Q: What does DFT (PBEsol) give for GaBP2 (P3m1) (remark: doubtful: the gap is so narrow that the bands may be inverted)?
A: The hole effective mass (harmonic mean over directions) is 0.320 mₑ.

Task: estimate the r2SCAN+D3(BJ) result for AlIn3As2Sb2 (Fmm2) (remark: doubtful: the gap is so narrow that the bands may be inverted).
Answer: hole effective mass (harmonic mean over directions) 0.074 mₑ

Task: estimate the r2SCAN+D3(BJ) result for an atomically thin sheet of silicon(IV) sulfide (P42/nmc) (4L) (remark: doubtful).
Answer: hole effective mass (harmonic mean over directions) 0.625 mₑ

Task: estimate the DFT (LDA) result for SnWO5 (Pmc21) (remark: doubtful).
Answer: hole effective mass (harmonic mean over directions) 2.637 mₑ

Task: estimate the DFT (LDA) result for an atomically thin sheet of β-gallium monosulfide (P63/mmc) (2L) (remark: doubtful).
Answer: hole effective mass (harmonic mean over directions) 4.037 mₑ

Task: estimate the SCAN result for YBiAlGaO6 (R3).
Answer: hole effective mass (harmonic mean over directions) 1.614 mₑ

Q: What does DFT (PBEsol) give for Ta3NbO10 (P1)?
A: The hole effective mass (harmonic mean over directions) is 3.941 mₑ and the ΔH_mix relative to Nb2O5 (C2/c) and Ta2O5 (C2/c) is 0.673 meV atom⁻¹.

Q: What does DFT (PBEsol) give for CsK3S6 (Cm)?
A: The hole effective mass (harmonic mean over directions) is 2.664 mₑ.

Task: estimate the rev-vdW-DF2 result for GeSb2SeTe3 (R3m) (remark: doubtful: the gap is so narrow that the bands may be inverted).
Answer: hole effective mass (harmonic mean over directions) 0.104 mₑ

Task: estimate the DFT (r2SCAN) result for HfZrSiGeO8 (I-4).
Answer: hole effective mass (harmonic mean over directions) 1.562 mₑ

Task: estimate the vdW-DF-cx result for an atomically thin sheet of β-zirconium chloronitride (1L nanosheet).
Answer: hole effective mass (harmonic mean over directions) 2.629 mₑ

Q: What does DFT (PBE) give for Hf2AsO2Cl (P21)?
A: The hole effective mass (harmonic mean over directions) is 0.638 mₑ.